Relaxed structures from a DFT study of an adatom of Ni on free-standing monolayer WS2 (2H) under 2% biaxial compression

They can include metastable forms and reference structures, such as a clean host or a free molecule. Learned potentials proposed many of the starting structures, and made any amorphous part.

A slab (NiS72W36, charge -2), relaxed in r2SCAN+rVV10:
109
Lattice="18.6395 0 0 -9.3197 16.1423 0 0 0 19" pbc="T T F"
S -0.004 1.771 7.419
S 3.098 1.787 7.41
S 6.206 1.797 7.399
S 9.318 1.796 7.386
S 12.432 1.798 7.401
S 15.543 1.782 7.411
S -1.55 4.47 7.412
S 1.55 4.471 7.41
S 4.66 4.475 7.399
S 7.77 4.485 7.382
S 10.869 4.483 7.386
S 13.977 4.475 7.4
S -3.107 7.172 7.397
S -0.002 7.169 7.394
S 3.106 7.174 7.396
S 6.215 7.171 7.386
S 9.317 7.17 7.386
S 12.426 7.174 7.388
S -4.662 9.865 7.397
S -1.551 9.865 7.384
S 1.548 9.863 7.387
S 4.659 9.866 7.396
S 7.774 9.867 7.401
S 10.865 9.866 7.4
S -6.223 12.564 7.412
S -3.112 12.555 7.394
S -0.003 12.551 7.387
S 3.112 12.557 7.392
S 6.221 12.562 7.409
S 9.316 12.569 7.411
S -4.673 15.248 7.41
S -1.554 15.244 7.396
S 1.554 15.243 7.395
S 4.67 15.247 7.409
S -7.787 15.252 7.419
S 7.785 15.255 7.41
W 3.091 0.001 9.005
W 6.218 0.002 8.983
W 9.32 0 8.978
W 12.422 0.003 8.983
W 1.547 2.675 9.005
W 4.661 2.69 8.988
W 7.769 2.7 8.978
W 10.868 2.695 8.978
W 13.981 2.688 8.99
W 17.09 2.676 9.007
W 0 5.378 8.99
W 3.111 5.383 8.983
W 6.223 5.377 8.978
W 9.317 5.379 8.976
W 12.417 5.381 8.979
W 15.528 5.379 8.984
W -4.659 8.071 8.978
W -1.552 8.078 8.98
W 1.549 8.075 8.979
W 4.66 8.07 8.978
W 7.769 8.063 8.978
W 10.869 8.062 8.979
W -3.099 10.758 8.98
W -0.003 10.759 8.977
W 3.098 10.762 8.979
W 6.214 10.755 8.983
W 9.319 10.762 8.99
W 12.423 10.757 8.984
W -1.552 13.446 8.979
W 1.55 13.444 8.979
W -4.662 13.452 8.99
W 4.662 13.453 8.988
W 7.769 13.47 9.006
W 10.863 13.461 9.008
W 6.231 16.135 9.006
W 9.315 16.139 9.011
S 3.112 1.796 10.597
S 6.217 1.799 10.567
S 9.318 1.796 10.569
S 12.421 1.799 10.567
S 15.529 1.79 10.599
S -1.558 4.493 10.574
S 1.558 4.492 10.573
S 4.667 4.484 10.567
S 7.772 4.487 10.571
S 10.866 4.484 10.568
S 13.971 4.484 10.569
S -3.108 7.178 10.564
S -0.001 7.178 10.57
S 3.107 7.179 10.563
S 6.215 7.17 10.569
S 9.317 7.167 10.568
S 12.426 7.173 10.57
S -4.657 9.86 10.564
S -1.549 9.866 10.573
S 1.547 9.865 10.569
S 4.654 9.861 10.563
S 7.769 9.856 10.567
S 10.869 9.856 10.569
S -6.207 12.545 10.575
S -0.002 12.549 10.569
S 6.204 12.544 10.575
S -3.103 12.551 10.571
S 3.104 12.553 10.57
S 9.315 12.552 10.599
S -4.65 15.245 10.573
S -1.548 15.242 10.563
S 1.548 15.241 10.563
S 4.647 15.242 10.575
S -0.002 1.851 10.667
S -7.717 15.214 10.668
S 7.716 15.216 10.674
Ni 0.001 0 11.618

A slab (NiS72W36, charge -2), relaxed in HSE06:
109
Lattice="18.5744 0 0 -9.2872 16.0859 0 0 0 19" pbc="T T F"
S 0 1.761 7.41
S 3.085 1.78 7.4
S 6.185 1.793 7.39
S 9.288 1.79 7.375
S 12.391 1.792 7.389
S 15.491 1.779 7.4
S -1.543 4.454 7.401
S 1.545 4.454 7.4
S 4.645 4.459 7.389
S 7.744 4.47 7.373
S 10.832 4.47 7.373
S 13.93 4.459 7.39
S -3.095 7.148 7.385
S 0.001 7.144 7.382
S 3.096 7.148 7.385
S 6.194 7.147 7.375
S 9.288 7.145 7.374
S 12.382 7.148 7.375
S -4.644 9.831 7.385
S -1.544 9.831 7.374
S 1.545 9.831 7.374
S 4.645 9.831 7.385
S 7.749 9.833 7.39
S 10.828 9.833 7.39
S -6.201 12.521 7.401
S -3.1 12.513 7.382
S 0 12.508 7.375
S 3.101 12.514 7.381
S 6.202 12.521 7.401
S 9.287 12.525 7.4
S -7.762 15.204 7.41
S -4.657 15.195 7.401
S -1.548 15.192 7.385
S 1.55 15.192 7.384
S 4.658 15.196 7.4
S 7.763 15.205 7.408
W 0 -0.001 9.01
W 3.079 -0.001 8.992
W 6.196 0.004 8.968
W 9.288 0 8.962
W 12.38 0.004 8.968
W -1.54 2.666 8.993
W 1.541 2.666 8.992
W 4.644 2.681 8.974
W 7.744 2.689 8.962
W 10.831 2.689 8.962
W 13.932 2.68 8.974
W 0.001 5.36 8.974
W 3.102 5.362 8.968
W 6.202 5.361 8.962
W 9.288 5.361 8.96
W 12.374 5.361 8.962
W 15.474 5.362 8.968
W -4.643 8.043 8.962
W -1.544 8.049 8.963
W 1.546 8.049 8.963
W 4.645 8.042 8.962
W 7.744 8.034 8.963
W 10.831 8.035 8.963
W -3.088 10.723 8.963
W 0.001 10.723 8.961
W 3.089 10.723 8.963
W 6.194 10.719 8.968
W 9.289 10.725 8.975
W 12.381 10.719 8.968
W -7.747 13.419 8.993
W -4.645 13.405 8.974
W -1.544 13.398 8.963
W 1.545 13.399 8.963
W 4.646 13.406 8.974
W 7.748 13.42 8.993
W 6.21 16.084 8.992
S 6.197 1.794 10.547
S 9.288 1.79 10.549
S 12.378 1.794 10.547
S 4.653 4.469 10.547
S 7.747 4.471 10.549
S 10.829 4.471 10.549
S 13.923 4.469 10.547
S 6.194 7.147 10.549
S 9.288 7.142 10.549
S 12.382 7.148 10.549
S -3.096 7.154 10.542
S 0.001 7.154 10.55
S 3.097 7.154 10.542
S -4.639 9.827 10.543
S -1.542 9.832 10.55
S 1.544 9.832 10.549
S 4.64 9.827 10.542
S 7.744 9.822 10.547
S 10.833 9.822 10.548
S 0 12.505 10.549
S 3.092 12.509 10.55
S -1.542 15.19 10.542
S 1.544 15.19 10.542
S 0 1.845 10.647
S 3.101 1.789 10.58
S 15.475 1.788 10.58
S -1.551 4.478 10.554
S 1.553 4.478 10.554
S -6.183 12.502 10.555
S -3.091 12.508 10.55
S 6.184 12.502 10.554
S 9.287 12.508 10.581
S -7.689 15.163 10.648
S -4.632 15.19 10.554
S 4.632 15.19 10.554
S 7.69 15.163 10.649
Ni 0 0 11.627

A slab (NiS72W36, charge +2, net moment 2 μB), relaxed in HSE06:
109
Lattice="18.5744 0 0 -9.2872 16.0859 0 0 0 19" pbc="T T F"
S 9.284 1.788 7.249
S 7.739 4.468 7.248
S 10.834 4.464 7.245
S -3.095 7.145 7.246
S 6.19 7.145 7.249
S 9.283 7.15 7.245
S 12.384 7.15 7.244
S -4.647 9.832 7.245
S -1.546 9.831 7.246
S 1.55 9.828 7.248
S 0 12.514 7.248
S -0.001 1.779 7.303
S 3.094 1.785 7.278
S 6.187 1.785 7.258
S 12.387 1.787 7.255
S 15.48 1.782 7.271
S -1.545 4.462 7.264
S 1.548 4.456 7.268
S 4.64 4.464 7.258
S 13.929 4.465 7.253
S -0.001 7.143 7.252
S 3.097 7.147 7.252
S 4.643 9.833 7.252
S 7.741 9.833 7.254
S 10.831 9.83 7.253
S -6.196 12.516 7.264
S -3.101 12.513 7.252
S 3.106 12.517 7.256
S 6.201 12.515 7.272
S 9.283 12.514 7.27
S -7.746 15.195 7.303
S -4.654 15.198 7.268
S -1.548 15.194 7.252
S 1.552 15.191 7.252
S 4.653 15.198 7.273
S 7.751 15.199 7.306
W 9.29 0.001 8.831
W 12.377 0.004 8.84
W 4.65 2.684 8.849
W 7.738 2.683 8.833
W 10.833 2.68 8.831
W 13.928 2.684 8.844
W 0.002 5.363 8.844
W 3.096 5.365 8.84
W 6.192 5.359 8.833
W 9.289 5.363 8.827
W 12.377 5.364 8.828
W 15.475 5.364 8.834
W -4.642 8.044 8.826
W -1.552 8.044 8.828
W 1.548 8.041 8.831
W 4.646 8.044 8.831
W 7.737 8.042 8.831
W 10.834 8.037 8.828
W -3.097 10.72 8.828
W 0.002 10.725 8.828
W 3.094 10.726 8.833
W 6.191 10.716 8.84
W 9.287 10.719 8.844
W 12.383 10.72 8.835
W -4.641 13.406 8.844
W -1.549 13.406 8.831
W 1.549 13.402 8.833
W 4.647 13.407 8.85
W -3.093 16.084 8.84
W 0.004 0.002 8.881
W 3.104 0.007 8.869
W 15.472 0.013 8.868
W 1.558 2.684 8.869
W 17.007 2.688 8.861
W 7.748 13.392 8.868
W 10.832 13.384 8.861
S 3.114 1.797 10.446
S 6.203 1.786 10.423
S 9.286 1.789 10.413
S 12.374 1.792 10.42
S 15.459 1.802 10.444
S -1.557 4.491 10.427
S 1.555 4.488 10.432
S 4.649 4.478 10.423
S 7.745 4.471 10.412
S 10.833 4.468 10.411
S 13.921 4.479 10.416
S 6.192 7.147 10.413
S 9.286 7.147 10.411
S -3.099 7.153 10.411
S -0.004 7.158 10.415
S 3.098 7.157 10.415
S 12.385 7.15 10.409
S -4.641 9.825 10.411
S -1.546 9.831 10.409
S 1.546 9.829 10.412
S 4.637 9.827 10.416
S 7.738 9.819 10.42
S 10.839 9.816 10.416
S -6.177 12.492 10.427
S -3.09 12.503 10.415
S -0.002 12.51 10.412
S 3.092 12.509 10.42
S 6.182 12.491 10.432
S 9.29 12.487 10.443
S -4.622 15.188 10.432
S -1.539 15.19 10.415
S 1.543 15.188 10.416
S 4.622 15.194 10.432
S -0.013 1.854 10.463
S -7.687 15.147 10.463
S 7.695 15.166 10.469
Ni 0.027 0.014 11.756

A slab (NiS72W36, charge +1, net moment 1 μB), relaxed in HSE06:
109
Lattice="18.5744 0 0 -9.2872 16.0859 0 0 0 19" pbc="T T F"
S 0 1.779 7.318
S 3.091 1.784 7.294
S 6.185 1.788 7.275
S 9.285 1.788 7.265
S 12.385 1.787 7.271
S 15.479 1.785 7.287
S -1.548 4.463 7.279
S 1.548 4.459 7.285
S 4.641 4.463 7.275
S 7.736 4.467 7.264
S 10.833 4.467 7.261
S 13.93 4.465 7.268
S -3.095 7.148 7.262
S 0.002 7.144 7.268
S 3.096 7.147 7.268
S 6.191 7.147 7.265
S 9.285 7.148 7.261
S 12.381 7.148 7.26
S -4.644 9.831 7.262
S -1.547 9.831 7.261
S 1.551 9.831 7.265
S 4.647 9.832 7.268
S 7.74 9.832 7.272
S 10.832 9.832 7.268
S -6.196 12.514 7.279
S -3.099 12.515 7.268
S 0.003 12.514 7.264
S 3.105 12.516 7.274
S 6.201 12.517 7.288
S 9.285 12.513 7.287
S -7.746 15.196 7.318
S -4.651 15.197 7.285
S -1.55 15.194 7.267
S 1.551 15.194 7.268
S 4.654 15.197 7.288
S 7.749 15.198 7.322
W 9.287 0.001 8.847
W 7.74 2.682 8.848
W 10.832 2.683 8.846
W 6.192 5.362 8.848
W 9.286 5.361 8.842
W 12.38 5.363 8.843
W 15.474 5.367 8.849
W -4.645 8.042 8.84
W -1.548 8.044 8.843
W 1.549 8.044 8.846
W 4.645 8.042 8.847
W 7.739 8.04 8.846
W 10.834 8.04 8.843
W -6.19 10.717 8.849
W -3.095 10.723 8.843
W 0.001 10.724 8.843
W 3.097 10.724 8.849
W -1.546 13.405 8.846
W 1.549 13.406 8.848
W 0.002 0.001 8.895
W 3.106 0.006 8.883
W 6.196 0.001 8.855
W 12.379 0.002 8.855
W 15.47 0.016 8.883
W 1.558 2.686 8.883
W 4.646 2.682 8.865
W 13.925 2.685 8.859
W 17.008 2.689 8.875
W -0.001 5.364 8.859
W 3.098 5.365 8.855
W 6.192 10.719 8.856
W 9.288 10.717 8.859
W -4.642 13.403 8.858
W 4.646 13.407 8.865
W 7.749 13.39 8.883
W 10.834 13.385 8.875
S 6.202 1.788 10.437
S 9.287 1.788 10.427
S 12.371 1.792 10.434
S -1.56 4.492 10.44
S 1.554 4.491 10.445
S 4.65 4.477 10.437
S 7.742 4.47 10.427
S 10.832 4.471 10.424
S 13.922 4.479 10.43
S 6.192 7.149 10.428
S 9.288 7.146 10.425
S 12.383 7.149 10.422
S -3.099 7.157 10.425
S -0.001 7.158 10.429
S 3.097 7.156 10.43
S -4.639 9.824 10.424
S -1.547 9.831 10.423
S 1.546 9.831 10.426
S 4.64 9.825 10.431
S 7.737 9.818 10.434
S 10.84 9.817 10.431
S -6.176 12.489 10.44
S -3.088 12.505 10.429
S 0 12.509 10.426
S 3.09 12.508 10.434
S 6.182 12.492 10.447
S -4.62 15.186 10.445
S -1.541 15.19 10.43
S 1.542 15.192 10.431
S 4.622 15.194 10.447
S 3.11 1.795 10.46
S 15.459 1.805 10.456
S -0.013 1.859 10.477
S 9.293 12.486 10.457
S -7.683 15.145 10.476
S 7.689 15.164 10.485
Ni 0.027 0.014 11.74

A slab (NiS72W36, net moment 2 μB), relaxed in HSE06:
109
Lattice="18.5744 0 0 -9.2872 16.0859 0 0 0 19" pbc="T T F"
S 0 1.77 7.24
S 3.092 1.787 7.218
S 6.189 1.789 7.203
S 9.287 1.788 7.197
S 12.386 1.79 7.203
S 15.483 1.787 7.219
S -1.547 4.453 7.222
S 1.547 4.454 7.222
S 4.643 4.467 7.206
S 7.739 4.47 7.199
S 10.836 4.47 7.199
S 13.932 4.467 7.206
S -3.095 7.145 7.206
S 0 7.139 7.21
S 3.095 7.145 7.206
S 6.192 7.151 7.202
S 9.287 7.152 7.201
S 12.383 7.151 7.202
S -4.646 9.832 7.205
S -1.549 9.827 7.203
S 1.549 9.827 7.203
S 4.647 9.832 7.205
S 7.743 9.835 7.209
S 10.832 9.835 7.209
S -6.202 12.517 7.219
S -3.101 12.513 7.205
S 0 12.51 7.2
S 3.102 12.513 7.204
S 6.203 12.517 7.218
S 9.288 12.519 7.224
S -7.752 15.199 7.234
S -4.652 15.197 7.213
S -1.55 15.192 7.2
S 1.55 15.192 7.2
S 4.652 15.197 7.213
S 7.753 15.199 7.234
W 3.097 0.008 8.802
W 6.195 0.002 8.784
W 9.287 0 8.778
W 12.38 0.002 8.784
W 15.477 0.008 8.802
W 1.558 2.67 8.81
W 4.649 2.684 8.79
W 7.741 2.683 8.779
W 10.833 2.683 8.779
W 13.925 2.684 8.79
W 17.017 2.67 8.81
W 0 5.356 8.798
W 3.1 5.362 8.79
W 6.194 5.363 8.782
W 9.287 5.363 8.779
W 12.381 5.363 8.782
W 15.475 5.361 8.79
W -4.644 8.042 8.784
W -1.548 8.041 8.786
W 1.548 8.041 8.785
W 4.644 8.043 8.784
W 7.74 8.043 8.784
W 10.835 8.043 8.784
W -3.096 10.724 8.783
W 0 10.723 8.781
W 3.096 10.724 8.783
W 6.193 10.722 8.79
W 9.287 10.722 8.795
W 12.382 10.722 8.79
W -4.645 13.406 8.792
W -1.548 13.405 8.78
W 1.548 13.405 8.78
W 4.645 13.406 8.792
W 7.744 13.407 8.811
W 10.83 13.407 8.811
W 9.287 16.082 8.827
S 0 1.817 10.43
S 3.116 1.792 10.39
S 6.201 1.79 10.365
S 9.287 1.788 10.359
S 12.374 1.79 10.365
S 15.458 1.792 10.39
S -1.555 4.475 10.378
S 1.556 4.475 10.377
S 4.652 4.472 10.368
S 7.742 4.469 10.36
S 10.832 4.469 10.36
S 13.923 4.472 10.369
S 6.193 7.149 10.364
S 9.287 7.147 10.363
S 12.382 7.149 10.364
S -3.097 7.152 10.366
S 0 7.151 10.369
S 3.098 7.152 10.366
S -4.641 9.828 10.366
S -1.547 9.831 10.363
S 1.547 9.831 10.363
S 4.641 9.828 10.365
S 7.739 9.824 10.37
S 10.836 9.824 10.371
S -6.182 12.503 10.376
S -3.091 12.51 10.365
S 0 12.511 10.36
S 3.092 12.51 10.364
S 6.183 12.502 10.376
S 9.287 12.5 10.393
S -7.699 15.179 10.425
S -4.629 15.193 10.372
S -1.544 15.192 10.361
S 1.544 15.192 10.361
S 4.63 15.192 10.372
S 7.699 15.179 10.425
Ni 9.287 16.051 11.803

A slab (NiS72W36, charge +1, net moment 1 μB), relaxed in rev-vdW-DF2:
109
Lattice="18.6587 0 0 -9.3293 16.1589 0 0 0 19" pbc="T T F"
S 0 1.783 7.413
S 3.11 1.796 7.38
S 6.217 1.796 7.365
S 9.329 1.796 7.357
S 12.442 1.796 7.364
S 15.549 1.796 7.38
S -1.553 4.476 7.384
S 1.553 4.476 7.384
S 4.664 4.487 7.367
S 7.775 4.49 7.357
S 10.884 4.49 7.357
S 13.994 4.487 7.367
S -3.109 7.178 7.364
S 0 7.173 7.369
S 3.11 7.178 7.364
S 6.22 7.183 7.36
S 9.329 7.186 7.359
S 12.439 7.183 7.36
S -4.667 9.877 7.363
S -1.555 9.871 7.362
S 1.555 9.871 7.362
S 4.667 9.877 7.363
S 7.778 9.88 7.37
S 10.881 9.88 7.37
S -6.226 12.573 7.381
S -3.115 12.569 7.365
S 0 12.567 7.36
S 3.115 12.569 7.365
S 6.226 12.573 7.381
S 9.329 12.574 7.39
S -7.785 15.266 7.411
S -4.672 15.263 7.378
S -1.556 15.26 7.358
S 1.556 15.259 7.358
S 4.672 15.263 7.378
S 7.785 15.266 7.411
W 0 0 8.999
W 3.119 0.014 8.99
W 6.227 0.001 8.964
W 9.329 0 8.956
W 12.431 0.001 8.964
W 15.539 0.014 8.99
W 1.574 2.684 8.995
W 4.67 2.696 8.973
W 7.776 2.695 8.957
W 10.882 2.695 8.957
W 13.989 2.696 8.973
W 17.085 2.684 8.995
W 0 5.387 8.978
W 3.115 5.389 8.969
W 6.224 5.388 8.96
W 9.329 5.389 8.956
W 12.435 5.387 8.96
W 15.544 5.389 8.969
W -4.665 8.08 8.96
W -1.556 8.077 8.963
W 1.556 8.077 8.964
W 4.665 8.08 8.96
W 7.775 8.079 8.962
W 10.884 8.079 8.961
W -6.218 10.768 8.969
W -3.109 10.771 8.962
W 0 10.772 8.959
W 3.109 10.771 8.962
W 6.218 10.768 8.969
W 9.329 10.771 8.978
W -4.662 13.465 8.974
W -1.555 13.465 8.959
W 1.555 13.465 8.959
W 4.662 13.465 8.974
W 7.777 13.457 8.997
W 10.882 13.457 8.997
S 3.132 1.803 10.591
S 6.232 1.797 10.563
S 9.329 1.796 10.555
S 12.427 1.797 10.563
S 15.526 1.803 10.591
S 0 1.88 10.641
S -1.567 4.503 10.575
S 1.567 4.503 10.575
S 4.675 4.497 10.566
S 7.779 4.49 10.557
S 10.88 4.489 10.557
S 13.984 4.497 10.566
S -3.113 7.186 10.563
S 0 7.188 10.568
S 3.113 7.186 10.563
S 6.22 7.181 10.559
S 9.329 7.18 10.559
S 12.438 7.181 10.559
S -4.66 9.871 10.563
S -1.553 9.874 10.56
S 1.553 9.874 10.56
S 4.66 9.871 10.563
S 7.771 9.866 10.568
S 10.888 9.866 10.568
S -6.205 12.551 10.577
S -3.102 12.564 10.564
S 0 12.567 10.558
S 3.102 12.564 10.564
S 6.205 12.551 10.577
S 9.329 12.553 10.592
S -7.693 15.226 10.63
S 7.693 15.226 10.63
S -4.641 15.262 10.572
S -1.547 15.259 10.559
S 1.547 15.259 10.559
S 4.641 15.262 10.572
Ni 9.328 16.154 11.643

A slab (NiS72W36), relaxed in rev-vdW-DF2:
109
Lattice="18.6587 0 0 -9.3293 16.1589 0 0 0 19" pbc="T T F"
S 0 1.784 7.436
S 3.105 1.793 7.412
S 6.215 1.796 7.397
S 9.329 1.796 7.391
S 12.444 1.796 7.397
S 15.553 1.793 7.413
S -1.553 4.482 7.405
S 1.553 4.482 7.405
S 4.663 4.484 7.397
S 7.774 4.488 7.391
S 10.885 4.488 7.391
S 13.996 4.484 7.397
S -3.109 7.18 7.391
S 0 7.177 7.394
S 3.11 7.18 7.391
S 6.22 7.181 7.391
S 9.329 7.183 7.391
S 12.439 7.181 7.391
S -4.666 9.875 7.391
S -1.555 9.874 7.389
S 1.555 9.874 7.389
S 4.666 9.876 7.391
S 7.778 9.879 7.397
S 10.881 9.879 7.397
S -6.224 12.572 7.404
S -3.114 12.57 7.393
S 0 12.568 7.388
S 3.114 12.57 7.393
S 6.224 12.572 7.404
S 9.329 12.573 7.412
S -7.784 15.267 7.436
S -4.671 15.263 7.404
S -1.556 15.262 7.391
S 1.556 15.262 7.391
S 4.67 15.262 7.404
S 7.784 15.267 7.436
W 0 0 9.027
W 3.118 0.005 9.016
W 6.223 0 8.994
W 9.329 0 8.988
W 12.435 0 8.994
W 15.54 0.005 9.017
W 1.564 2.697 9.017
W 4.666 2.694 9.003
W 7.775 2.694 8.99
W 10.883 2.693 8.99
W 13.993 2.694 9.004
W 17.095 2.697 9.017
W -3.112 5.389 8.995
W 0 5.388 9
W 3.112 5.389 8.994
W 6.22 5.387 8.991
W 9.329 5.386 8.989
W 12.438 5.386 8.991
W -4.665 8.079 8.988
W -1.555 8.08 8.989
W 1.555 8.08 8.989
W 4.665 8.079 8.989
W 7.775 8.079 8.991
W 10.884 8.079 8.99
W -6.217 10.769 8.994
W -3.109 10.772 8.988
W 0 10.772 8.986
W 3.109 10.772 8.989
W 6.218 10.769 8.994
W 9.329 10.771 9.003
W -4.663 13.465 9
W -1.554 13.465 8.988
W 1.554 13.465 8.988
W 4.663 13.465 9
W 7.775 13.455 9.017
W 10.884 13.455 9.016
S 3.118 1.8 10.613
S 6.227 1.796 10.594
S 9.329 1.795 10.587
S 12.432 1.795 10.594
S 15.54 1.8 10.614
S -1.562 4.506 10.601
S 1.562 4.506 10.601
S 4.669 4.494 10.594
S 7.776 4.489 10.588
S 10.883 4.489 10.588
S 13.99 4.494 10.594
S -3.111 7.187 10.589
S 0 7.189 10.59
S 3.111 7.187 10.589
S 6.219 7.182 10.588
S 9.33 7.18 10.588
S 12.44 7.182 10.588
S -4.66 9.871 10.588
S -1.554 9.875 10.586
S 1.553 9.876 10.586
S 4.66 9.871 10.589
S 7.771 9.869 10.594
S 10.888 9.868 10.594
S -6.208 12.553 10.601
S -3.104 12.564 10.59
S 0 12.566 10.586
S 3.103 12.564 10.59
S 6.208 12.553 10.601
S 9.329 12.558 10.613
S -4.646 15.259 10.601
S -1.55 15.259 10.588
S 1.549 15.259 10.588
S 4.646 15.258 10.601
S 0 1.88 10.665
S -7.701 15.218 10.664
S 7.7 15.218 10.664
Ni 9.328 16.157 11.612

A slab (NiS72W36, charge -1, net moment 1 μB), relaxed in rev-vdW-DF2:
109
Lattice="18.6587 0 0 -9.3293 16.1589 0 0 0 19" pbc="T T F"
S 0 1.776 7.407
S 3.102 1.791 7.391
S 6.214 1.798 7.378
S 9.329 1.796 7.369
S 12.445 1.798 7.378
S 15.557 1.79 7.391
S -1.552 4.478 7.387
S 1.553 4.479 7.387
S 4.664 4.482 7.378
S 7.775 4.489 7.368
S 10.884 4.489 7.368
S 13.995 4.482 7.378
S -3.109 7.18 7.373
S 0 7.176 7.374
S 3.109 7.18 7.373
S 6.22 7.181 7.369
S 9.329 7.181 7.368
S 12.438 7.181 7.369
S -4.666 9.876 7.373
S -1.554 9.875 7.368
S 1.554 9.875 7.368
S 4.666 9.876 7.373
S 7.78 9.879 7.378
S 10.879 9.879 7.378
S -6.227 12.575 7.387
S -3.114 12.571 7.374
S 0 12.567 7.368
S 3.114 12.571 7.374
S 6.227 12.575 7.387
S 9.329 12.578 7.391
S -7.791 15.271 7.407
S -4.675 15.264 7.387
S -1.557 15.261 7.373
S 1.556 15.261 7.373
S 4.674 15.264 7.387
S 7.791 15.271 7.407
W 0 0 9.012
W 3.105 0.003 8.998
W 6.223 0.002 8.975
W 9.329 0 8.969
W 12.435 0.002 8.975
W 15.553 0.002 8.997
W 1.555 2.688 8.997
W 4.665 2.693 8.982
W 7.776 2.696 8.971
W 10.882 2.696 8.97
W 13.994 2.693 8.982
W 17.104 2.688 8.997
W 0 5.386 8.981
W 3.113 5.388 8.975
W 6.223 5.387 8.971
W 9.329 5.386 8.968
W 12.435 5.386 8.97
W 15.545 5.388 8.975
W -4.664 8.079 8.969
W -1.554 8.082 8.97
W 1.554 8.082 8.97
W 4.665 8.08 8.969
W 7.776 8.076 8.971
W 10.883 8.076 8.971
W -3.107 10.772 8.97
W 0 10.772 8.968
W 3.107 10.772 8.97
W 6.22 10.769 8.975
W 9.33 10.773 8.982
W 12.439 10.769 8.975
W -4.665 13.466 8.981
W -1.553 13.463 8.97
W 1.553 13.463 8.97
W 4.665 13.466 8.981
W 7.779 13.469 8.997
W 10.88 13.468 8.998
S 3.115 1.799 10.599
S 6.225 1.799 10.574
S 9.329 1.796 10.571
S 12.434 1.799 10.573
S 15.543 1.798 10.599
S -1.561 4.502 10.581
S 1.561 4.502 10.581
S 4.67 4.492 10.573
S 7.778 4.491 10.57
S 10.881 4.49 10.57
S 13.989 4.491 10.573
S -3.11 7.186 10.569
S 0 7.187 10.572
S 3.11 7.186 10.569
S 6.22 7.181 10.571
S 9.329 7.178 10.57
S 12.438 7.181 10.571
S -4.661 9.872 10.569
S -1.552 9.876 10.57
S 1.552 9.876 10.57
S 4.661 9.872 10.569
S 7.775 9.869 10.573
S 10.884 9.869 10.574
S -6.211 12.556 10.581
S -3.105 12.565 10.573
S 0 12.565 10.57
S 3.105 12.566 10.572
S 6.211 12.556 10.581
S 9.329 12.562 10.599
S -4.65 15.26 10.581
S -1.551 15.259 10.569
S 1.55 15.259 10.569
S 4.65 15.26 10.581
S 0 1.869 10.663
S -7.711 15.225 10.663
S 7.711 15.225 10.663
Ni 0 0.002 11.632
